Relaxed structures from a DFT study of interstitial Mn at the 90° Shockley partial in Si (Fd-3m)

They can include metastable forms and reference structures, such as a clean host or a free molecule. Learned potentials proposed many of the starting structures, and made any amorphous part.

The defect in the dipole's cell (MnSi576, charge +1, net moment 4 μB), relaxed in r2SCAN:
577
Lattice="18.8602 -18.9094 0.0129 21.0645 18.9094 -0.0214 0 0 15.3992" pbc="T T T"
Si 19.643 -16.149 0.02
Si 21.831 -15.348 0.02
Si 15.073 -12.993 0.017
Si 21.739 -12.991 0.014
Si 17.295 -12.201 0.018
Si 23.925 -12.163 0.011
Si 10.55 -9.862 0.019
Si 17.262 -9.837 0.013
Si 23.899 -9.821 0.007
Si 19.488 -9.054 0.011
Si 19.517 -6.694 0.011
Si 8.261 -5.882 0.011
Si 15.071 -5.896 0.005
Si 21.746 -5.907 0.006
Si 28.34 -5.95 0.011
Si 28.374 -3.595 0.031
Si 15.169 -3.53 0.003
Si 21.846 -3.548 0.007
Si 3.682 -2.756 0.021
Si 17.443 -2.756 0.004
Si 24.083 -2.767 0
Si 17.74 -0.407 0.012
Si 1.085 0.398 0.032
Si 19.978 0.399 -0.005
Si 20.26 2.748 0.006
Si 34.02 2.713 0.017
Si 7.341 2.79 0.001
Si 13.746 2.894 0.015
Si 22.509 3.546 0.007
Si 15.955 3.605 0.006
Si 36.231 3.552 0.007
Si 29.364 5.835 0.026
Si 16.017 5.94 0.008
Si 22.618 5.905 0.005
Si 31.612 6.646 0.004
Si 18.227 6.71 0.003
Si 24.862 6.682 0.011
Si 24.894 9.049 0.006
Si 18.251 9.056 0.004
Si 13.85 9.824 0.024
Si 20.458 9.849 -0.001
Si 27.129 9.831 0.017
Si 20.425 12.205 -0.003
Si 27.105 12.206 0.003
Si 16.025 12.932 -0.011
Si 22.633 12.996 -0.004
Si 22.539 15.355 -0.006
Si 18.11 16.133 -0.01
Si 30.619 -2.867 0.12
Si 3.35 -0.397 0.082
Si 7.631 0.428 0.072
Si 29.337 3.436 0.051
Si 13.829 12.158 0.057
Si 13.35 0.612 0.262
Si 31.207 -0.585 0.766
Si 11.137 0.616 1.253
Si 33.425 -0.604 1.69
Si 11.721 -3.424 1.805
Si 10.58 2.867 1.758
Si 16.327 -16.143 1.945
Si 18.528 -15.343 1.946
Si 18.425 -12.987 1.94
Si 25.026 -12.959 1.922
Si 13.901 -12.252 1.941
Si 20.632 -12.198 1.937
Si 13.894 -9.86 1.932
Si 20.598 -9.842 1.933
Si 27.189 -9.82 1.905
Si 16.134 -9.062 1.94
Si 29.406 -9.094 1.921
Si 9.433 -9.039 1.945
Si 22.807 -9.045 1.933
Si 29.402 -6.771 1.93
Si 16.167 -6.686 1.941
Si 22.832 -6.695 1.931
Si 9.437 -6.635 1.931
Si 18.414 -5.908 1.937
Si 25.049 -5.916 1.926
Si 11.689 -5.823 1.87
Si 25.135 -3.565 1.928
Si 4.835 -3.533 1.95
Si 18.517 -3.544 1.939
Si 33.759 -2.904 1.929
Si 20.769 -2.753 1.93
Si 14.058 -2.701 1.907
Si 21.046 -0.402 1.912
Si 27.604 -0.421 1.914
Si 23.319 0.391 1.866
Si 37.712 0.406 1.918
Si 23.621 2.741 1.918
Si 4.078 2.761 1.934
Si 16.968 2.755 1.935
Si 32.741 3.39 1.937
Si 19.194 3.547 1.933
Si 25.912 3.497 1.923
Si 6.229 3.608 1.904
Si 12.714 3.729 1.92
Si 32.724 5.806 1.926
Si 19.299 5.902 1.928
Si 25.989 5.874 1.926
Si 12.737 6.036 1.928
Si 14.951 6.738 1.933
Si 21.522 6.699 1.929
Si 8.344 6.767 1.86
Si 28.269 9.032 1.94
Si 14.956 9.066 1.943
Si 21.557 9.059 1.927
Si 17.155 9.845 1.929
Si 23.782 9.848 1.928
Si 17.122 12.188 1.928
Si 23.757 12.213 1.925
Si 19.312 12.988 1.923
Si 25.981 13.01 1.928
Si 19.215 15.338 1.917
Si 21.399 16.144 1.917
Si 21.083 18.503 1.928
Si 31.59 -5.99 2.01
Si 27.35 -2.786 1.964
Si 7.059 -2.705 1.957
Si 14.531 -0.373 2.008
Si 4.481 0.415 2.002
Si 16.748 0.401 1.959
Si 30.391 2.66 2.038
Si 28.251 6.632 1.965
Si 31.568 -3.654 2.1
Si 6.794 -0.339 2.107
Si 29.818 0.36 2.383
Si 11.235 -0.342 3.461
Si 34.275 0.351 3.714
Si 9.47 3.683 3.693
Si 26.09 -9.073 3.837
Si 12.778 -9.03 3.849
Si 26.092 -6.746 3.85
Si 12.793 -6.63 3.825
Si 24.074 -2.761 3.85
Si 10.661 -2.648 3.753
Si 24.29 -0.407 3.826
Si 36.581 -0.416 3.795
Si 1.104 0.406 3.849
Si 26.504 0.38 3.808
Si 33.993 2.714 3.837
Si 13.687 2.782 3.825
Si 22.523 3.541 3.845
Si 36.217 3.537 3.841
Si 22.63 5.905 3.848
Si 9.452 6.007 3.762
Si 24.875 6.688 3.847
Si 11.644 6.774 3.848
Si 18.24 9.038 3.849
Si 24.911 9.064 3.847
Si 20.416 12.194 3.848
Si 27.148 12.254 3.848
Si 22.622 12.987 3.847
Si 22.521 15.343 3.842
Si 18.112 16.146 3.84
Si 19.649 -16.145 3.871
Si 21.835 -15.342 3.871
Si 15.068 -13.007 3.861
Si 21.736 -12.992 3.862
Si 17.292 -12.212 3.863
Si 23.928 -12.196 3.856
Si 10.549 -9.868 3.866
Si 23.89 -9.853 3.854
Si 17.264 -9.848 3.86
Si 19.489 -9.061 3.858
Si 19.521 -6.701 3.856
Si 28.306 -6.041 3.851
Si 15.055 -5.869 3.864
Si 21.745 -5.907 3.855
Si 8.324 -5.802 3.865
Si 28.331 -3.734 3.869
Si 21.847 -3.552 3.85
Si 34.822 -3.615 3.887
Si 15.128 -3.492 3.869
Si 8.312 -3.387 3.855
Si 3.657 -2.765 3.865
Si 17.422 -2.743 3.865
Si 3.336 -0.405 3.871
Si 17.723 -0.394 3.92
Si 13.432 0.425 3.899
Si 19.995 0.397 3.87
Si 20.273 2.748 3.853
Si 26.988 2.706 3.882
Si 7.297 2.893 3.856
Si 15.903 3.553 3.855
Si 29.358 5.828 3.921
Si 15.995 5.905 3.856
Si 31.61 6.637 3.859
Si 18.21 6.688 3.851
Si 11.639 9.094 3.854
Si 13.855 9.823 3.87
Si 20.447 9.839 3.852
Si 27.151 9.862 3.857
Si 13.839 12.149 3.901
Si 16.022 12.953 3.861
Si 30.457 -2.857 4.039
Si 29.326 3.428 3.987
Si 7.705 0.603 4.123
Si 29.898 -0.615 4.577
Si 9.909 0.607 5.123
Si 27.686 -0.62 5.541
Si 10.447 2.851 5.626
Si 11.711 -3.434 5.739
Si 33.415 -0.434 5.731
Si 37.704 0.398 5.715
Si 8.358 6.745 5.712
Si 21.107 18.51 5.747
Si 16.303 -16.153 5.791
Si 18.511 -15.355 5.795
Si 18.415 -12.997 5.791
Si 25.024 -12.946 5.795
Si 13.943 -12.204 5.786
Si 20.623 -12.209 5.789
Si 20.587 -9.854 5.786
Si 13.916 -9.829 5.772
Si 27.195 -9.832 5.757
Si 22.795 -9.063 5.779
Si 29.4 -9.068 5.79
Si 9.431 -9.045 5.792
Si 16.152 -9.047 5.782
Si 16.181 -6.68 5.778
Si 22.814 -6.718 5.78
Si 29.398 -6.745 5.798
Si 9.435 -6.644 5.787
Si 31.602 -6.003 5.839
Si 18.426 -5.906 5.78
Si 25.025 -5.949 5.774
Si 11.682 -5.831 5.764
Si 4.82 -3.55 5.781
Si 25.083 -3.615 5.779
Si 18.532 -3.548 5.778
Si 27.29 -2.902 5.772
Si 20.782 -2.752 5.778
Si 33.706 -2.796 5.787
Si 7.029 -2.708 5.771
Si 14.019 -2.695 5.817
Si 21.061 -0.402 5.789
Si 4.318 0.408 5.824
Si 16.589 0.407 5.843
Si 23.297 0.406 5.772
Si 16.956 2.749 5.782
Si 4.08 2.772 5.783
Si 23.599 2.755 5.78
Si 19.19 3.539 5.775
Si 25.871 3.533 5.784
Si 32.862 3.514 5.794
Si 6.238 3.629 5.8
Si 12.66 3.583 5.751
Si 12.705 5.928 5.758
Si 19.297 5.898 5.775
Si 25.973 5.899 5.782
Si 32.787 5.886 5.78
Si 14.916 6.696 5.779
Si 21.524 6.689 5.773
Si 28.228 6.669 5.814
Si 14.938 9.037 5.79
Si 21.557 9.05 5.773
Si 28.259 9.054 5.79
Si 17.146 9.815 5.774
Si 23.781 9.837 5.773
Si 17.124 12.156 5.772
Si 23.752 12.201 5.769
Si 19.308 12.987 5.771
Si 25.973 12.995 5.771
Si 19.219 15.344 5.767
Si 21.406 16.147 5.768
Si 31.582 -3.681 5.898
Si 6.527 -0.374 5.884
Si 14.267 -0.334 5.945
Si 30.64 2.685 5.895
Si 31.236 0.38 6.196
Si 9.816 -0.373 7.308
Si 26.761 0.341 7.536
Si 10.41 -2.681 7.596
Si 24.444 -0.411 7.638
Si 34.518 0.371 7.617
Si 9.466 3.673 7.585
Si 9.443 5.995 7.638
Si 19.643 -16.149 7.72
Si 21.831 -15.349 7.72
Si 15.073 -12.995 7.717
Si 21.739 -12.992 7.713
Si 17.295 -12.201 7.718
Si 23.924 -12.164 7.711
Si 10.55 -9.862 7.719
Si 17.263 -9.837 7.713
Si 23.899 -9.823 7.706
Si 12.786 -9.051 7.699
Si 19.488 -9.053 7.711
Si 26.106 -9.043 7.683
Si 12.815 -6.666 7.675
Si 19.518 -6.693 7.71
Si 26.127 -6.704 7.697
Si 8.261 -5.882 7.71
Si 15.071 -5.896 7.705
Si 21.746 -5.904 7.706
Si 28.339 -5.937 7.718
Si 28.386 -3.592 7.728
Si 34.815 -3.637 7.683
Si 8.187 -3.509 7.699
Si 15.169 -3.53 7.703
Si 21.85 -3.545 7.707
Si 3.682 -2.757 7.721
Si 17.442 -2.756 7.703
Si 24.084 -2.754 7.699
Si 17.738 -0.406 7.711
Si 36.727 -0.412 7.669
Si 1.083 0.397 7.735
Si 19.975 0.399 7.692
Si 20.259 2.748 7.705
Si 27.024 2.7 7.668
Si 34.02 2.707 7.719
Si 7.341 2.789 7.7
Si 13.746 2.895 7.713
Si 29.332 3.438 7.748
Si 22.508 3.546 7.704
Si 15.955 3.605 7.704
Si 36.229 3.55 7.708
Si 29.363 5.835 7.725
Si 16.017 5.941 7.704
Si 22.617 5.905 7.704
Si 31.611 6.647 7.703
Si 11.648 6.736 7.678
Si 18.228 6.71 7.701
Si 24.86 6.684 7.707
Si 24.893 9.05 7.704
Si 11.646 9.057 7.684
Si 18.25 9.055 7.703
Si 13.852 9.818 7.718
Si 20.458 9.849 7.698
Si 27.129 9.832 7.716
Si 13.833 12.149 7.747
Si 20.424 12.204 7.696
Si 27.104 12.207 7.702
Si 16.024 12.938 7.687
Si 22.633 12.996 7.696
Si 22.538 15.354 7.694
Si 18.11 16.134 7.69
Si 3.349 -0.398 7.783
Si 7.632 0.427 7.771
Si 30.598 -2.855 7.855
Si 13.351 0.612 7.961
Si 31.141 -0.614 8.372
Si 11.137 0.615 8.953
Si 33.34 -0.61 9.376
Si 11.721 -3.423 9.505
Si 10.58 2.866 9.458
Si 16.326 -16.146 9.645
Si 18.527 -15.345 9.646
Si 18.424 -12.989 9.64
Si 25.025 -12.962 9.621
Si 13.899 -12.254 9.64
Si 20.631 -12.199 9.636
Si 13.894 -9.861 9.631
Si 20.597 -9.843 9.632
Si 27.188 -9.826 9.602
Si 16.133 -9.063 9.64
Si 29.406 -9.106 9.62
Si 9.432 -9.038 9.645
Si 22.806 -9.045 9.632
Si 29.405 -6.788 9.621
Si 16.166 -6.686 9.641
Si 22.833 -6.695 9.629
Si 9.437 -6.634 9.631
Si 18.413 -5.908 9.636
Si 25.048 -5.914 9.621
Si 11.689 -5.822 9.569
Si 25.14 -3.562 9.623
Si 4.835 -3.534 9.649
Si 18.516 -3.544 9.639
Si 33.756 -2.9 9.626
Si 20.767 -2.752 9.628
Si 14.059 -2.7 9.607
Si 21.04 -0.4 9.612
Si 27.608 -0.431 9.566
Si 23.308 0.394 9.558
Si 37.706 0.402 9.622
Si 23.618 2.743 9.618
Si 4.077 2.76 9.634
Si 16.968 2.757 9.635
Si 32.737 3.387 9.634
Si 19.194 3.547 9.632
Si 25.909 3.503 9.611
Si 6.228 3.606 9.604
Si 12.714 3.729 9.619
Si 32.722 5.803 9.624
Si 19.298 5.902 9.628
Si 25.987 5.877 9.621
Si 12.737 6.035 9.627
Si 14.952 6.735 9.631
Si 21.522 6.698 9.628
Si 8.343 6.762 9.559
Si 28.268 9.034 9.639
Si 14.958 9.061 9.639
Si 21.557 9.058 9.627
Si 17.156 9.844 9.627
Si 23.781 9.847 9.627
Si 17.122 12.187 9.624
Si 23.757 12.212 9.625
Si 19.312 12.988 9.622
Si 25.98 13.01 9.628
Si 19.215 15.338 9.615
Si 21.399 16.143 9.617
Si 21.08 18.501 9.631
Si 31.598 -6.029 9.709
Si 27.355 -2.789 9.652
Si 7.059 -2.706 9.656
Si 14.531 -0.372 9.708
Si 4.482 0.414 9.701
Si 16.749 0.402 9.66
Si 30.387 2.652 9.732
Si 28.25 6.635 9.661
Si 31.59 -3.709 9.769
Si 6.794 -0.339 9.807
Si 29.794 0.35 10.004
Si 11.235 -0.342 11.161
Si 34.243 0.332 11.395
Si 26.479 0.422 11.416
Si 9.47 3.681 11.393
Si 26.09 -9.076 11.534
Si 12.778 -9.03 11.548
Si 26.093 -6.749 11.543
Si 12.793 -6.63 11.525
Si 28.311 -6.054 11.54
Si 28.349 -3.747 11.543
Si 21.845 -3.552 11.549
Si 24.073 -2.762 11.541
Si 10.661 -2.648 11.453
Si 24.28 -0.405 11.519
Si 36.562 -0.42 11.495
Si 1.106 0.405 11.547
Si 33.987 2.701 11.533
Si 13.687 2.782 11.525
Si 22.523 3.542 11.545
Si 36.212 3.531 11.539
Si 22.629 5.906 11.548
Si 9.451 6.005 11.461
Si 24.875 6.686 11.546
Si 11.644 6.769 11.549
Si 18.24 9.037 11.549
Si 24.911 9.062 11.547
Si 20.416 12.194 11.548
Si 27.148 12.254 11.548
Si 22.622 12.986 11.547
Si 22.521 15.342 11.542
Si 18.113 16.144 11.54
Si 19.649 -16.146 11.57
Si 21.835 -15.343 11.57
Si 15.064 -13.012 11.56
Si 21.735 -12.993 11.562
Si 17.289 -12.215 11.562
Si 23.927 -12.197 11.555
Si 10.549 -9.867 11.565
Si 23.89 -9.855 11.552
Si 17.262 -9.85 11.559
Si 19.488 -9.062 11.557
Si 19.519 -6.702 11.555
Si 15.055 -5.869 11.563
Si 21.743 -5.908 11.552
Si 8.324 -5.802 11.565
Si 34.825 -3.619 11.574
Si 15.128 -3.492 11.569
Si 8.312 -3.387 11.554
Si 3.657 -2.766 11.565
Si 17.421 -2.742 11.565
Si 3.337 -0.406 11.571
Si 17.724 -0.393 11.621
Si 13.432 0.425 11.6
Si 19.996 0.397 11.573
Si 20.272 2.749 11.554
Si 26.986 2.732 11.576
Si 7.296 2.891 11.555
Si 15.903 3.554 11.556
Si 29.357 5.832 11.617
Si 15.994 5.906 11.557
Si 31.61 6.638 11.556
Si 18.209 6.687 11.551
Si 11.64 9.088 11.553
Si 13.86 9.806 11.572
Si 20.447 9.838 11.552
Si 27.151 9.862 11.557
Si 13.848 12.126 11.598
Si 16.024 12.948 11.559
Si 30.489 -2.894 11.701
Si 29.324 3.434 11.675
Si 7.705 0.602 11.823
Si 29.931 -0.652 12.192
Si 9.909 0.607 12.823
Si 27.615 -0.662 13.106
Si 10.447 2.85 13.326
Si 11.711 -3.434 13.438
Si 27.281 -2.941 13.44
Si 33.414 -0.459 13.431
Si 37.703 0.396 13.406
Si 8.358 6.744 13.411
Si 21.108 18.51 13.444
Si 16.303 -16.155 13.488
Si 18.511 -15.357 13.493
Si 18.413 -12.999 13.49
Si 25.024 -12.946 13.494
Si 13.941 -12.207 13.485
Si 20.622 -12.211 13.488
Si 20.585 -9.856 13.485
Si 13.915 -9.83 13.471
Si 27.194 -9.833 13.455
Si 22.793 -9.067 13.477
Si 29.4 -9.074 13.49
Si 9.431 -9.045 13.491
Si 16.151 -9.049 13.482
Si 29.4 -6.752 13.488
Si 16.181 -6.681 13.477
Si 22.809 -6.723 13.478
Si 9.435 -6.644 13.487
Si 25.02 -5.961 13.468
Si 31.608 -6.026 13.533
Si 18.425 -5.907 13.479
Si 11.682 -5.831 13.463
Si 4.82 -3.551 13.481
Si 25.067 -3.63 13.472
Si 18.531 -3.548 13.478
Si 20.782 -2.752 13.477
Si 33.713 -2.815 13.484
Si 7.029 -2.708 13.471
Si 14.019 -2.695 13.517
Si 21.065 -0.403 13.491
Si 4.32 0.408 13.522
Si 16.59 0.408 13.544
Si 23.306 0.406 13.473
Si 16.955 2.75 13.483
Si 4.081 2.772 13.483
Si 23.599 2.756 13.482
Si 19.19 3.54 13.476
Si 25.871 3.534 13.488
Si 32.862 3.51 13.488
Si 6.238 3.628 13.499
Si 12.66 3.583 13.452
Si 12.705 5.928 13.46
Si 19.297 5.899 13.476
Si 25.973 5.9 13.484
Si 32.783 5.884 13.478
Si 14.917 6.695 13.483
Si 21.524 6.689 13.474
Si 28.229 6.668 13.513
Si 14.939 9.034 13.497
Si 21.557 9.05 13.474
Si 28.259 9.053 13.489
Si 17.147 9.813 13.475
Si 23.782 9.836 13.474
Si 17.125 12.154 13.47
Si 23.752 12.2 13.469
Si 19.309 12.986 13.471
Si 25.973 12.995 13.471
Si 19.22 15.343 13.466
Si 21.407 16.147 13.468
Si 31.592 -3.708 13.57
Si 6.528 -0.374 13.583
Si 14.267 -0.334 13.645
Si 30.632 2.689 13.583
Si 31.229 0.382 13.859
Mn 29.119 -0.812 14.924
Si 9.815 -0.373 15.008
Si 10.41 -2.681 15.296
Si 24.442 -0.429 15.343
Si 26.752 0.352 15.259
Si 34.531 0.383 15.296
Si 9.466 3.675 15.285
Si 9.443 5.997 15.339
Si 12.787 -9.051 15.399
Si 26.108 -9.043 15.382
Si 12.815 -6.666 15.375
Si 26.121 -6.702 15.395
Si 34.817 -3.644 15.385
Si 8.187 -3.509 15.398
Si 36.735 -0.412 15.363
Si 27.029 2.708 15.376
Si 11.647 6.738 15.38
Si 11.645 9.06 15.387
